First-principles data

formula & observed & theory & remark & result \\
\hline
interface of InAs$_{0.1875}$P$_{0.6875}$Sb$_{0.125}$ with In$_{0.875}$Ga$_{0.125}$As$_{0.3125}$Sb$_{0.6875}$ on GaSb(001) & - & HSE06 + SOC & a layer has next to no gap & valence band offset ΔE$_v$ (positive if lower in In$_{0.875}$Ga$_{0.125}$As$_{0.3125}$Sb$_{0.6875}$) -0.661 eV; calculated energy gap of InAs$_{0.1875}$P$_{0.6875}$Sb$_{0.125}$ 0.600 eV \\
Al0.1875Ga0.8125N/In0.125Al0.8125Ga0.0625N on GaN(10−10) & - & HSE06 + SOC & this method failed a lab check: barrier for holes & valence band offset ΔE$_v$ (positive if lower in In$_{0.125}$Al$_{0.8125}$Ga$_{0.0625}$N) 0.302 eV \\
InP/GaP0.625Sb0.375 on InP(001) & - & HSE06 + SOC & - & valence band offset ΔE$_v$ (positive if lower in GaP$_{0.625}$Sb$_{0.375}$) -0.732 eV; calculated energy gap of InP 1.38 eV \\
interface of AlN with GaN on AlN(0001) & the interface of AlN with GaN: valence band offset 0.6 eV (GaN's edge is the higher, heterojunction listed as GaN/AlN, on SiC or Al2O3, XPS) & HSE06 + SOC & this method failed a lab check: barrier for holes & valence band offset ΔE$_v$ (positive if lower in GaN) -0.896 eV \\
interface of β-Al$_x$In$_{1-x}$GaO$_3$ (x = 0.5) with β-Al$_{0.25}$In$_{0.25}$Ga$_{1.5}$O$_3$ on β-Ga$_2$O$_3$(001) & - & a dielectric-dependent hybrid + SOC & this method failed a lab check: barrier for holes & valence band offset ΔE$_v$ (positive if lower in β-Al$_{0.25}$In$_{0.25}$Ga$_{1.5}$O$_3$) 0.193 eV \\
LaAl0.25Sc0.75O3/SrHf0.5Ge0.5O3 on SrTiO3(001) & - & a dielectric-dependent hybrid + SOC & - & valence band offset ΔE$_v$ (positive if lower in SrHf$_{0.5}$Ge$_{0.5}$O$_3$) 0.501 eV; calculated energy gap of LaAl$_{0.25}$Sc$_{0.75}$O$_3$ 6.29 eV; calculated energy gap of SrHf$_{0.5}$Ge$_{0.5}$O$_3$ 7.18 eV \\
interface of β-AlGaO$_3$ with β-(Al$_x$Ga$_{1-x}$)$_2$O$_3$ (x = 0.625) on β-AlIn$_{0.25}$Ga$_{0.75}$O$_3$(001) & - & a dielectric-dependent hybrid + SOC & this method failed a lab check: barrier for holes & valence band offset ΔE$_v$ (positive if lower in β-Al$_{1.25}$Ga$_{0.75}$O$_3$) 0.0982 eV \\
interface of BaZrO$_3$ with BaSnO$_3$ on BaSnO$_3$(001) & - & a dielectric-dependent hybrid + SOC & - & valence band offset ΔE$_v$ (positive if lower in BaSnO$_3$) 0.110 eV; calculated energy gap of BaZrO$_3$ 5.26 eV; calculated energy gap of BaSnO$_3$ 3.03 eV \\
interface of Ba$_{0.5}$Ca$_{0.5}$Zr$_{0.75}$Ge$_{0.25}$O$_3$ with SrSnO$_3$ on AgNbO$_3$(001) & - & a dielectric-dependent hybrid + SOC & - & valence band offset ΔE$_v$ (positive if lower in SrSnO$_3$) 0.460 eV; calculated energy gap of Ba$_{0.5}$Ca$_{0.5}$Zr$_{0.75}$Ge$_{0.25}$O$_3$ 5.74 eV; calculated energy gap of SrSnO$_3$ 4.66 eV \\
ZnO/Mg0.3125Cd0.25Zn0.4375O on ZnO(10−10) & - & HSE06 + SOC & this method failed a lab check: barrier for holes & valence band offset ΔE$_v$ (positive if lower in Mg$_{0.3125}$Cd$_{0.25}$Zn$_{0.4375}$O) 0.192 eV \\
Ca0.5Pb0.5SnO3/BiScO3 on BiScO3(001) & - & a dielectric-dependent hybrid + SOC & - & valence band offset ΔE$_v$ (positive if lower in BiScO$_3$) -0.101 eV; calculated energy gap of Ca$_{0.5}$Pb$_{0.5}$SnO$_3$ 3.32 eV; calculated energy gap of BiScO$_3$ 3.49 eV \\
interface of Ge with In$_{0.375}$Al$_{0.25}$Ga$_{0.375}$As$_{0.5625}$P$_{0.4375}$ on In$_{0.25}$Al$_{0.75}$As(110) & - & HSE06 + SOC & - & valence band offset ΔE$_v$ (positive if lower in In$_{0.375}$Al$_{0.25}$Ga$_{0.375}$As$_{0.5625}$P$_{0.4375}$) 0.912 eV; calculated energy gap of Ge 0.291 eV; calculated energy gap of In$_{0.375}$Al$_{0.25}$Ga$_{0.375}$As$_{0.5625}$P$_{0.4375}$ 1.53 eV \\
β-Ga2O3/β-Al1.5Ga0.5O3 on β-Al0.5Ga1.5O3(001) & - & a dielectric-dependent hybrid + SOC & this method failed a lab check: barrier for holes & valence band offset ΔE$_v$ (positive if lower in β-Al$_{1.5}$Ga$_{0.5}$O$_3$) 0.286 eV \\
AlN/In0.25Ga0.75N on GaN(0001) & - & HSE06 + SOC & this method failed a lab check: barrier for holes & valence band offset ΔE$_v$ (positive if lower in In$_{0.25}$Ga$_{0.75}$N) -0.764 eV \\
interface of β-(In$_x$Ga$_{1-x}$)$_2$O$_3$ (x = 0.125) with β-Al$_x$In$_{1-x}$GaO$_3$ (x = 0.75) on β-Ga$_2$O$_3$(010) & - & a dielectric-dependent hybrid + SOC & this method failed a lab check: barrier for holes & valence band offset ΔE$_v$ (positive if lower in β-Al$_{0.75}$In$_{0.25}$GaO$_3$) -0.0368 eV \\
Si0.09375Ge0.90625/MgS0.5Se0.5 on GaAs(110) & - & HSE06 + SOC & - & valence band offset ΔE$_v$ (positive if lower in MgS$_{0.5}$Se$_{0.5}$) 2.70 eV; calculated energy gap of Si$_{0.09375}$Ge$_{0.90625}$ 0.745 eV; calculated energy gap of MgS$_{0.5}$Se$_{0.5}$ 3.84 eV \\
interface of ZnSe with Si$_{1-x}$Ge$_x$ (x = 0.875) on Ge(110) & - & HSE06 + SOC & - & valence band offset ΔE$_v$ (positive if lower in Si$_{0.125}$Ge$_{0.875}$) -1.49 eV; calculated energy gap of ZnSe 2.32 eV; calculated energy gap of Si$_{0.125}$Ge$_{0.875}$ 0.767 eV \\
interface of β-AlGaO$_3$ with β-Al$_{0.5}$In$_{0.25}$Ga$_{1.25}$O$_3$ on β-Ga$_2$O$_3$(001) & - & a dielectric-dependent hybrid + SOC & this method failed a lab check: barrier for holes & valence band offset ΔE$_v$ (positive if lower in β-Al$_{0.5}$In$_{0.25}$Ga$_{1.25}$O$_3$) -0.165 eV \\
interface of KTaO$_3$ with LaAl$_x$In$_{1-x}$O$_3$ (x = 0.75) on LaAl$_{0.75}$In$_{0.25}$O$_3$(001) & - & a dielectric-dependent hybrid + SOC & - & valence band offset ΔE$_v$ (positive if lower in LaAl$_{0.75}$In$_{0.25}$O$_3$) -0.111 eV; calculated energy gap of KTaO$_3$ 3.87 eV; calculated energy gap of LaAl$_{0.75}$In$_{0.25}$O$_3$ 6.29 eV \\
GaN/In0.1875Al0.0625Ga0.75N on GaN(10−10) & - & HSE06 + SOC & this method failed a lab check: barrier for holes & valence band offset ΔE$_v$ (positive if lower in In$_{0.1875}$Al$_{0.0625}$Ga$_{0.75}$N) -0.126 eV \\
interface of LaScO$_3$ with SrZrO$_3$ on BiScO$_3$(001) & - & a dielectric-dependent hybrid + SOC & - & valence band offset ΔE$_v$ (positive if lower in SrZrO$_3$) 0.574 eV; calculated energy gap of LaScO$_3$ 6.18 eV; calculated energy gap of SrZrO$_3$ 5.88 eV \\
interface of β-(Al$_x$Ga$_{1-x}$)$_2$O$_3$ (x = 0.375) with β-Al$_{1.5}$In$_{0.25}$Ga$_{0.25}$O$_3$ on β-Al$_{0.75}$Ga$_{1.25}$O$_3$($\bar{2}$01) & - & a dielectric-dependent hybrid + SOC & this method failed a lab check: barrier for holes & valence band offset ΔE$_v$ (positive if lower in β-Al$_{1.5}$In$_{0.25}$Ga$_{0.25}$O$_3$) 0.00934 eV \\
interface of La$_x$Y$_{1-x}$ScO$_3$ (x = 0.5) with CaHf$_x$Ge$_{1-x}$O$_3$ (x = 0.75) on SrTiO$_3$(001) & - & a dielectric-dependent hybrid + SOC & - & valence band offset ΔE$_v$ (positive if lower in CaHf$_{0.75}$Ge$_{0.25}$O$_3$) 0.507 eV; calculated energy gap of La$_{0.5}$Y$_{0.5}$ScO$_3$ 6.37 eV; calculated energy gap of CaHf$_{0.75}$Ge$_{0.25}$O$_3$ 6.53 eV \\
In0.0625Al0.25Ga0.6875N/GaN on GaN(0001) & - & HSE06 + SOC & this method failed a lab check: barrier for holes & valence band offset ΔE$_v$ (positive if lower in GaN) -0.144 eV \\
interface of β-(Al$_x$Ga$_{1-x}$)$_2$O$_3$ (x = 0.125) with β-Al$_{0.75}$In$_{0.5}$Ga$_{0.75}$O$_3$ on β-Ga$_2$O$_3$($\bar{2}$01) & - & a dielectric-dependent hybrid + SOC & this method failed a lab check: barrier for holes & valence band offset ΔE$_v$ (positive if lower in β-Al$_{0.75}$In$_{0.5}$Ga$_{0.75}$O$_3$) -0.322 eV \\
interface of GaN with Al$_x$Ga$_{1-x}$N (x = 0.5) on AlN(0001) & - & HSE06 + SOC & this method failed a lab check: barrier for holes & valence band offset ΔE$_v$ (positive if lower in Al$_{0.5}$Ga$_{0.5}$N) 0.445 eV \\
interface of Al$_x$Ga$_{1-x}$N (x = 0.1875) with In$_x$Al$_{1-x}$N (x = 0.125) on Al$_{0.1875}$Ga$_{0.8125}$N(10$\bar{1}$0) & - & HSE06 + SOC & this method failed a lab check: barrier for holes & valence band offset ΔE$_v$ (positive if lower in In$_{0.125}$Al$_{0.875}$N) 0.314 eV \\
interface of PbHfO$_3$ with PbHf$_x$Ti$_{1-x}$O$_3$ (x = 0.25) on KTaO$_3$(001) & - & a dielectric-dependent hybrid + SOC & - & valence band offset ΔE$_v$ (positive if lower in PbHf$_{0.25}$Ti$_{0.75}$O$_3$) -0.140 eV; calculated energy gap of PbHfO$_3$ 3.05 eV; calculated energy gap of PbHf$_{0.25}$Ti$_{0.75}$O$_3$ 2.50 eV \\
interface of β-AlGaO$_3$ with β-Al$_{0.5}$In$_{0.25}$Ga$_{1.25}$O$_3$ on β-AlGaO$_3$(010) & - & a dielectric-dependent hybrid + SOC & this method failed a lab check: barrier for holes & valence band offset ΔE$_v$ (positive if lower in β-Al$_{0.5}$In$_{0.25}$Ga$_{1.25}$O$_3$) -0.185 eV \\
β-Al0.25Ga1.75O3/β-Al1.25Ga0.75O3 on β-Al0.25Ga1.75O3(010) & - & a dielectric-dependent hybrid + SOC & this method failed a lab check: barrier for holes & valence band offset ΔE$_v$ (positive if lower in β-Al$_{1.25}$Ga$_{0.75}$O$_3$) 0.103 eV \\
interface of K$_x$Na$_{1-x}$TaO$_3$ (x = 0.5) with PbHf$_x$Ge$_{1-x}$O$_3$ (x = 0.75) on PbHf$_{0.75}$Ge$_{0.25}$O$_3$(001) & - & a dielectric-dependent hybrid + SOC & - & valence band offset ΔE$_v$ (positive if lower in PbHf$_{0.75}$Ge$_{0.25}$O$_3$) -0.801 eV; calculated energy gap of K$_{0.5}$Na$_{0.5}$TaO$_3$ 3.74 eV; calculated energy gap of PbHf$_{0.75}$Ge$_{0.25}$O$_3$ 3.19 eV \\
interface of KTaO$_3$ with Ba$_{0.5}$Pb$_{0.5}$Sn$_{0.25}$Ti$_{0.75}$O$_3$ on Ba$_{0.5}$Pb$_{0.5}$Zr$_{0.5}$Ti$_{0.5}$O$_3$(001) & - & a dielectric-dependent hybrid + SOC & - & valence band offset ΔE$_v$ (positive if lower in Ba$_{0.5}$Pb$_{0.5}$Sn$_{0.25}$Ti$_{0.75}$O$_3$) -0.287 eV; calculated energy gap of KTaO$_3$ 3.61 eV; calculated energy gap of Ba$_{0.5}$Pb$_{0.5}$Sn$_{0.25}$Ti$_{0.75}$O$_3$ 2.95 eV \\